DFT results

PET-OMat-S (machine-learned potential) gives trigonal Ag2 Cu4 Pt3 Sn3 (P3m1) a volume of 16.7 Å³/atom.